ZrTiAgCu (P4mm)
functional: rev-vdW-DF2
remark: doubtful: it includes the strain energy of another functional's geometry
ΔE_mix vs. P4mm Ti2AgCu and P4mm Zr2AgCu: 14.22 meV/atom